With scalar-relativistic Hartree-Fock, we obtain for a free pair of neutral hydrogen and silicon atoms (lowest state found, referenced to the free atoms) (remark: not checked against measurements) an interaction energy ΔE_int at 0.25 Å of 234.2 eV, an interaction energy ΔE_int at 0.3 Å of 164.0 eV, an interaction energy ΔE_int at 0.35 Å of 121.1 eV, an interaction energy ΔE_int at 0.4 Å of 92.86 eV, an interaction energy ΔE_int at 0.45 Å of 72.78 eV and an interaction energy ΔE_int at 0.5 Å of 57.58 eV.

Calculations on the gas-phase reaction Al(N(CH3)2)2(acac) → Al(N(CH3)2)(CH3N)(acac) + CH3 (acac: acetylacetonate) with a collision-limit estimate on CCSD(T)//PBE0-D3(BJ) with Lindemann falloff (remark: not checked against measurements) yield a common logarithm of an upper bound to k in s⁻¹ at 300 °C, N2 bath gas at 100 Pa of -13.1.

With r2SCAN+rVV10//rev-vdW-DF2, we obtain for the reaction 1/4 [CuCl]4(g) + 1/2 H2(g) → Cu(s) + HCl(g) (remark: this method missed its lab check, putting depositions too far uphill) an electronic reaction energy ΔE_r of -0.23 eV, a reaction free energy ΔG(T = 200 °C, p_i = 1 bar for each gas) of -0.34 eV, a reaction free energy ΔG(T = 300 °C, p_i = 1 bar for each gas) of -0.36 eV and a reaction free energy ΔG(T = 400 °C, p_i = 1 bar for each gas) of -0.38 eV.

With B2GP-PLYP-D3(BJ)//ωB97X-D3(BJ), we obtain for the gas-phase ion-pair formation e⁻ + TiF2(NMe2) → TiF2⁺ + NMe2⁻ + e⁻ (remark: not checked against measurements) a minimum energy thermochemically required for the reaction at 0 K of 11.14 eV.

With PBEsol ΔSCF on r2SCAN geometries, we obtain for the complex formed by a substitutional N impurity at the O site and H at an interstitial site (N_{O}–H_{i}) in anatase (TiO2) (charge 0, atom: N with 1 H at 1.03 Å, 3 Ti at 2.00 to 2.05 Å and 2 O at 2.53 Å, part of the defect) (remark: such values missed their lab check) a N 1s core-level binding energy shift relative to substitutional N on the O site in charge state -1 of 0.59 eV.

Calculations on the aqueous cleavage of the Zr-N bond of Zr(OH)3-NHZr(OH)3 (a cluster model of the oxidised surface of a nitride of Zr) by H3PO4 (3 further explicit waters, etchant at 1 mol/L, a path on which the metal first binds the new group) with PBE0-D3(BJ)/SMD//B3LYP-D4 (remark: this method missed its lab check; rough, as its top isn't a saddle; the metal has fewer neighbors than in many solids, so may react far more easily than its film; the metal may hold too few waters; ωB97M-V's barriers on metals are below measured ones; forms with a further bridge, which can be much lower, were left out) yield an effective activation Gibbs energy at 25 °C (maximum rise above the lowest preceding minimum, reactants included) of 58.3 kJ mol⁻¹ and a log10 of the per-bond transition state theory rate in s⁻¹ at 25 °C in 1 M etchant of 2.6.

With HSE06 hybrid DFT, we obtain for a substitutional F impurity at the O site (F_{O}) in A-La2O3 (1a site, nearest neighbours 6 La + 6 O, d_avg = 2.94 Å) (remark: a further charge may be stable; this method missed its lab check) a minimum stable charge state of 0.00 e.

Calculations on a substitutional Ta impurity at the Ga site (Ta_{Ga}) in wurtzite GaN (P63mc) (lowest-energy configuration for each charge state) with DD-r2SCAN (remark: not checked against measurements) yield a lowest principal value of the defect elastic dipole, q = +2, Fermi energy at the valence-band maximum (expansion positive) of 2.6 eV, an intermediate principal value of the elastic dipole tensor (positive = expansive) for charge state +2, Fermi level at the VBM of 11.7 eV and a most positive principal value of the elastic dipole tensor for charge state +2, Fermi level pinned at the VBM (positive for an expansive defect) of 11.7 eV.

Calculations on the reaction O-Co(C5H5)* + H2O → O-Co(OH)* + CpH (co-reactant's ligand exchange; following O-H* + CoCp2 → O-Co(C5H5)* + CpH; the grafted Co is bonded to one O and one OH of the surface) on α-cristobalite SiO2(101) surface with a single-silanol density of 4.9 nm⁻² (in-plane supercell area 1.63 nm²) with transition-state theory on ωB97M-V//r2SCAN+rVV10 (remark: r2SCAN+rVV10 missed its lab check on barriers; a spin crossing wasn't calculated; its electronic state is in doubt; the products lie above the transition state; the reference surface isn't in its lowest form; the reference surface relaxed to a lower form) yield a log10 of the rate constant in s⁻¹ from the adsorbed state at 100 °C of 0.4, a log10 of the rate constant in s⁻¹ from the adsorbed state at 200 °C of 3.1, a log10 of the rate constant in s⁻¹ from the adsorbed state at 300 °C of 4.9 and a log10 of the rate constant in s⁻¹ from the adsorbed state at 400 °C of 6.2.

With rev-vdW-DF2 on r2SCAN+rVV10 geometries, we obtain for one He atom in hydrogenated amorphous carbon (a-C:H) with 36% H (modelled as C96H54) (remark: not checked against measurements; the glass is a bond-switching model) an energy barrier for permeation from the gas phase to the highest saddle point on the most favourable path through the glass, median across 5 simulation cells of 0.51 eV and an activation energy for diffusion, from the most stable site to the top of the easiest path through the glass (median of 5 cells) of 0.55 eV.

With TASK, we obtain for a stack of SiO2 on Si(001) under 1.5% biaxial tension (interface no. 2) (remark: one small model of the interface; the same calculation in HSE06 missed its lab check) a VBO, Si relative to a-SiO2, E_v(Si) − E_v(a-SiO2) of 4.05 eV and a height of the amorphous SiO2 conduction band edge above that of Si of 3.72 eV.

Calculations on a freestanding 0.22-nm-thick (0001)-oriented thin film of hexagonal Os (P63/mmc) (1-atom-thick layer) with PBEsol on rescaled r2SCAN geometries (remark: this method missed its lab check on elements' work functions; the relaxation wasn't fully converged) yield a workfunction ϕ of 6.00 eV.

Calculations on *BH3 → *BH2 + *H over Ru(0001) with RPBE//rev-vdW-DF2 yield an activation energy from the adsorbed reactant of 0.33 eV and a transition-state energy referenced to the vapour-phase reactant of -2.04 eV.

Calculations on the reaction SiMe3Cl → SiMe3* + Cl* (dissociative adsorption) on bare Si(100), with buckled dimers (p(2×2)) (1.18 nm² cell) with HSE06-D3(BJ)//r2SCAN+rVV10 (remark: not checked against measurements) yield a pre-reaction adsorption energy, negative when bound of -0.83 eV, an E_rxn (product vs. separated reactants) of -2.44 eV and a best-site reaction energy, separated reactants to product (best of the sites found) of -2.53 eV.

With PBE0-D3(BJ)/SMD//B3LYP-D4, we obtain for the aqueous-phase oxidation of Si(OH)3-GeH3 (a cluster representing SiGe) at the Si-Ge bond by the HO2⁻ ion (stepwise oxidation mechanism, 3 additional explicit waters, etchant concentration 1 mol/L) (remark: this method missed its lab check; ωB97M-V's barriers for Ge and SiGe are far above those from measured etch rates) an effective activation Gibbs energy at 25 °C (maximum rise above the lowest preceding minimum, reactants included) of 45.4 kJ mol⁻¹ and a log10 of the per-bond transition state theory rate in s⁻¹ at 25 °C in 1 M etchant of 4.8.

With PBEsol (partly with r2SCAN force constants) + T-matrix and Boltzmann transport, we obtain for a substitutional W impurity at the Si site (W_{Si}) in 3C-SiC (F-43m) (q = +2, defect density 1×10²⁰ cm⁻³, without phonon-carrier scattering) (remark: the same calculation in r2SCAN missed its lab check on dopants that give free carriers; the defect's scattering is probably a little low; from a small supercell, whose images affect the defect strongly) a loss of lattice thermal conductivity (LTC) at 300 K of 70 % and an additional thermal resistivity at 300 K of 4.9 m K/kW.

Calculations on the 180° DW parallel to (11-20) in R3c LiTaO3 (Y wall at -2% equibiaxial strain transverse to P_s) with r2SCAN+rVV10 yield an avg. Li bond length, mid-domain of 2.100 Å, an avg. Ta bond length, mid-domain of 1.984 Å, an average lithium bond length at the domain wall of 2.112 Å, an average tantalum bond length at the domain wall of 1.978 Å, a mean Li bond length at the transition state for domain-wall motion of 2.078 Å and a mean Ta bond length at the transition state for domain-wall motion of 1.977 Å.

With r2SCAN on r2SCAN+rVV10 geometries, we obtain for Gd in place of Zr at the 180° domain wall on (010) in polar orthorhombic (Pca21) ZrO2 (with the tetragonal pattern kept and the polar layers in register, charge -1, defect at (0, 0, 0) of the non-polar parent's cell, one defect per 54 Å² of wall, wall moving with oxygen staying in its cation tetrahedron) (remark: not checked against measurements; the wall slides freely from some places; uncorrected for its images' field, which can attract the wall) an easier-direction activation barrier for a domain-wall step across the defect of 0.091 eV, an energy barrier for the DW to step through the point defect, hard direction of motion of 0.190 eV, a maximum cumulative energy rise as the domain wall passes the defect, easier direction of 0.232 eV and a ΔE_barrier for the DW to pass the defect, overall, harder direction of 0.309 eV.

With r2SCAN meta-GGA, we obtain for a vacancy on the Al sublattice (V_{Al}) in trigonal Ni2Al3 (P-3m1) (Wyckoff multiplicity 2, site symmetry 3m.) a ΔV_rel, 135-site supercell of -3.3 Å³.

With ωB97M-V/SMD//B3LYP-D4 with no outer waters, we obtain for aqueous C9H7NO (singlet, protonated at phenolic O; ligand, in any protonation state: 8-hydroxyquinolinate) an E_HOMO of -8.234 eV, an E_LUMO (possibly a diffuse state) of 0.318 eV, a solvation energy from a continuum solvent model of -22.0 kJ mol⁻¹ and a μ of 4.21 D.

With ωB97M-V//r2SCAN+rVV10, we obtain for the reaction O-H* + O-SiCl3* → (O)2SiCl2* + HCl (later ligand exchange; following O-H* + SiCl4 → O-SiCl3* + HCl; the grafted Si is bonded to one O of the surface) on amorphous InGaZnO4 with 6.9 OH groups per square nanometer (in-plane supercell area 1.16 nm²) (remark: r2SCAN+rVV10 missed its lab check on barriers; may be largely strain; one patch of a glass that a learned potential made) a forward reaction barrier, E_a,fwd of 0.50 eV and a reverse barrier height with respect to the products in their adsorbed state of 0.76 eV.

Calculations on the (20-23)[1-210] STGB in hcp Ti with PBEsol + Landauer transport (remark: the same calculation in r2SCAN missed its lab check; its magnetic state is unsure) yield a spin-up RA product of 3.37 fΩ m² and a RA_↓ of 3.37 fΩ m².

Calculations on an isolated neutral Ni–Ni atom pair (lowest-energy state found, separate α and β spatial orbitals) with scalar-relativistic r2SCAN yield a ⟨S²⟩ at 0.6 Å of 2.01, a ⟨S²⟩ at 0.7 Å of 2.01, a ⟨S²⟩ at 0.8 Å of 6.00, a ⟨S²⟩ at 0.9 Å of 6.01, a ⟨S²⟩ at 1 Å of 6.01 and a ⟨S²⟩ at 1.1 Å of 2.02.

With PBE0-D3(BJ), we obtain for the gas-phase reaction BMe2(NHtBu) → BMe2 + NHtBu a B-N bond length to the leaving ligand in the reactant of 1.401 Å, a sum of Wiberg-Mayer bond orders to the leaving ligand of 1.37, a reciprocal of the compliance constant of the bond that breaks of 622 N/m, a sum of Bader atomic charges over the leaving ligand in the reactant of -0.72 e and a D_e to unrelaxed fragments of 566 kJ mol⁻¹.